Computed values

r2SCAN gives a Ga atom (neighbours O at 1.83, 1.83, 1.99 and 2.21 Å; H at 1.60 Å; nearest metal Zn at 2.91 Å; 1.6 Å from the defect) at an O vacancy holding one H (charge -1; as H on metal; the missing O was bonded to 2 Ga and 1 Zn; nearest metals Ga at 1.7 Å, Zn at 1.8 Å, Ga at 2.5 Å, Zn at 3.1 Å and Zn at 3.3 Å) in amorphous Ga-Zn oxide (Ga:Zn = 1:5) (remark: such values missed their lab check; a learned potential made the glass; metals trap two of the electrons, and in HSE06 such forms are almost never as stable as charge +1) a ⁷¹Ga quadrupolar coupling constant C_Q of 22.4 MHz and an asymmetry η$_{Q}$ of the quadrupole coupling tensor of 0.23. HSE06 on r2SCAN geometries gives a Ga atom (bonded to 4 O; 3.31 Å from the defect) at an O vacancy (charge 0; the missing O was bonded to 2 In, 1 Ga and 1 Zn; nearest metals Ga at 1.5 Å, Zn at 2.2 Å, In at 2.3 Å, In at 2.8 Å and Ga at 3.3 Å) in amorphous InGaZnO4 (cooled at 270 K/ps) (remark: such values missed their lab check; a learned potential made the glass) a ⁷¹Ga quadrupolar coupling constant C_Q of 16.3 MHz. HSE06 on r2SCAN geometries gives a Ga atom (bonded to 4 O; 3.07 Å from the defect) at interstitial H (charge +1; as a hydroxyl; nearest metals Ga at 2.4 Å, In at 2.6 Å, In at 2.9 Å, Zn at 3.0 Å and Ga at 3.1 Å) in amorphous InGaZnO_x (In/Ga/Zn molar ratio 2/3/1) (remark: such values missed their lab check; a learned potential made the glass; includes a lasting rearrangement of the glass) a ⁷¹Ga quadrupolar coupling constant C_Q of -16.3 MHz. LAK on r2SCAN geometries gives a Ga atom (bonded to 4 O at 1.80 to 1.94 Å) in amorphous InGaZnO_x (In/Ga/Zn molar ratio 1/4/1) (defect-free, quenched sample 1) (remark: such values missed their lab check; a learned potential made the glass) a ⁷¹Ga quadrupolar coupling constant C_Q of 18.0 MHz. r2SCAN gives a Ga atom (bonded to 5 O at 1.81 to 2.01 Å) in amorphous InGaZnO_x (In/Ga/Zn molar ratio 3/2/1) (defect-free, quenched sample 1) (remark: such values missed their lab check; a learned potential made the glass; the sign means little, as η is near 1) a ⁷¹Ga quadrupolar coupling constant C_Q of 22.8 MHz and an asymmetry η$_{Q}$ of the quadrupole coupling tensor of 0.93. LAK on r2SCAN geometries predicts that a Ga atom (bonded to 4 O; 2.59 Å from the defect) at interstitial H (charge -1; as a hydroxyl; nearest metals Ga at 2.4 Å, Zn at 2.6 Å, Ga at 2.6 Å, Ga at 2.6 Å and In at 2.9 Å) in amorphous InGaZnO_x (In/Ga/Zn molar ratio 2/1/1) (remark: such values missed their lab check; a learned potential made the glass; the structure isn't a minimum in HSE06; metals trap two of the electrons, and in HSE06 such forms are almost never as stable as charge +1; includes a lasting rearrangement of the glass) has a ⁷¹Ga quadrupolar coupling constant C_Q of -7.5 MHz. r2SCAN gives a Ga atom (with a share of the trapped electrons; neighbours O at 1.85, 1.93 and 1.94 Å; nearest metal In at 2.71 Å; 1.51 Å from the defect) at an O vacancy (charge 0; the missing O was bonded to 1 In and 2 Ga; nearest metals Ga at 1.5 Å, In at 1.9 Å, Ga at 2.4 Å, Ga at 2.7 Å and Ga at 3.5 Å) in amorphous In-Ga oxide (In:Ga = 3:1) (remark: such values missed their lab check; a learned potential made the glass) a ⁷¹Ga quadrupolar coupling constant C_Q of 18.4 MHz and an asymmetry η$_{Q}$ of the quadrupole coupling tensor of 0.38. LAK on r2SCAN geometries predicts that a Ga atom (bonded to 4 O; 3.67 Å from the defect) at interstitial H (charge -1; as a hydroxyl; nearest metals Ga at 2.4 Å, Zn at 2.5 Å, In at 3.1 Å, Ga at 3.4 Å and Zn at 3.7 Å) in amorphous InGaZnO_x (In/Ga/Zn molar ratio 1/3/2) (remark: such values missed their lab check; a learned potential made the glass; it may ionize in a larger cell; metals trap two of the electrons, and in HSE06 such forms are almost never as stable as charge +1) has a ⁷¹Ga quadrupolar coupling constant C_Q of -10.2 MHz. r2SCAN predicts that a Ga atom (bonded to 4 O; 3.67 Å from the defect) at interstitial H (charge -1; as a hydroxyl; nearest metals Ga at 2.4 Å, Ga at 2.4 Å, Ga at 2.8 Å, Ga at 3.0 Å and Ga at 3.3 Å) in amorphous-phase Ga$_{2}$O$_{3}$ (remark: such values missed their lab check; a learned potential made the glass; metals trap two of the electrons, and in HSE06 such forms are almost never as stable as charge +1; includes a lasting rearrangement of the glass) has a ⁷¹Ga quadrupolar coupling constant C_Q of -24.0 MHz and an asymmetry η$_{Q}$ of the quadrupole coupling tensor of 0.57. r2SCAN predicts that a Ga atom (bonded to 5 O; 3.73 Å from the defect) at interstitial H (charge +1; as a hydroxyl; nearest metals Zn at 2.2 Å, Zn at 2.5 Å, Zn at 2.5 Å, In at 2.7 Å and Zn at 3.1 Å) in amorphous InGaZnO_x (In/Ga/Zn molar ratio 1/1/2) (remark: such values missed their lab check; a learned potential made the glass; the sign means little, as η is near 1) has a ⁷¹Ga quadrupolar coupling constant C_Q of -18.6 MHz and an asymmetry η$_{Q}$ of the quadrupole coupling tensor of 0.94. r2SCAN gives a Ga atom (bonded to 4 O; 3.48 Å from the defect) at an O vacancy holding one H (charge -1; as H on metal; the missing O was bonded to 1 In and 2 Ga; nearest metals Ga at 1.9 Å, In at 2.0 Å, Ga at 2.4 Å, Ga at 3.4 Å and Ga at 3.6 Å) in In-Ga-O in the amorphous phase (In:Ga at. ratio 1:5) (remark: such values missed their lab check; a learned potential made the glass; metals trap two of the electrons, and in HSE06 such forms are almost never as stable as charge +1) a ⁷¹Ga quadrupolar coupling constant C_Q of -21.9 MHz and an asymmetry η$_{Q}$ of the quadrupole coupling tensor of 0.78. HSE06 on r2SCAN geometries predicts that a Ga atom (bonded to 4 O; 2.91 Å from the defect) at an O vacancy holding one H (charge +1; as H on metal; the missing O was bonded to 1 In, 1 Ga and 2 Zn; nearest metals Zn at 1.8 Å, Zn at 2.1 Å, In at 2.5 Å, Ga at 2.9 Å and Zn at 3.4 Å) in amorphous InGaZnO_x (In/Ga/Zn molar ratio 4/2/3) (remark: such values missed their lab check; a learned potential made the glass) has a ⁷¹Ga quadrupolar coupling constant C_Q of 20.1 MHz. HSE06 on r2SCAN geometries gives a Ga atom (bonded to 5 O; 3.49 Å from the defect) at interstitial H (charge -1; as a hydroxyl; nearest metals In at 2.5 Å, Zn at 2.5 Å, In at 2.9 Å, Zn at 3.0 Å and In at 3.2 Å) in amorphous InGaZnO_x (In/Ga/Zn molar ratio 2/2/1) (remark: such values missed their lab check; a learned potential made the glass; metals trap two of the electrons, and in HSE06 such forms are almost never as stable as charge +1; includes a lasting rearrangement of the glass) a ⁷¹Ga quadrupolar coupling constant C_Q of 11.6 MHz. r2SCAN predicts that a Ga atom (bonded to 4 O; 3.69 Å from the defect) at interstitial H (charge +1; as a hydroxyl; nearest metals Zn at 2.5 Å, Zn at 2.5 Å, In at 2.7 Å, Zn at 2.7 Å and In at 3.0 Å) in amorphous In-Ga-Zn oxide (In:Ga:Zn = 2:1:3) (remark: such values missed their lab check; a learned potential made the glass) has a ⁷¹Ga quadrupolar coupling constant C_Q of -13.1 MHz and an asymmetry η$_{Q}$ of the quadrupole coupling tensor of 0.60. r2SCAN predicts that a Ga atom (bonded to 6 O; 2.93 Å from the defect) at interstitial H (charge -1; as a hydroxyl; nearest metals Zn at 2.4 Å, Zn at 2.5 Å, Zn at 2.6 Å, Zn at 2.8 Å and Ga at 2.8 Å) in Ga-Zn-O in the amorphous phase (Ga:Zn at. ratio 2:1) (remark: such values missed their lab check; a learned potential made the glass; metals trap two of the electrons, and in HSE06 such forms are almost never as stable as charge +1; includes a lasting rearrangement of the glass) has a ⁷¹Ga quadrupolar coupling constant C_Q of -14.2 MHz and an asymmetry η$_{Q}$ of the quadrupole coupling tensor of 0.35. r2SCAN predicts that a Ga atom (bonded to 5 O; 2.70 Å from the defect) at interstitial H (charge -1; as a hydroxyl; nearest metals Ga at 2.4 Å, Ga at 2.5 Å, In at 2.7 Å, In at 2.7 Å and Ga at 2.7 Å) in In-Ga-O in the amorphous phase (In:Ga at. ratio 1:1) (remark: such values missed their lab check; a learned potential made the glass; metals trap two of the electrons, and in HSE06 such forms are almost never as stable as charge +1; includes a lasting rearrangement of the glass) has a ⁷¹Ga quadrupolar coupling constant C_Q of -14.9 MHz and an asymmetry η$_{Q}$ of the quadrupole coupling tensor of 0.78.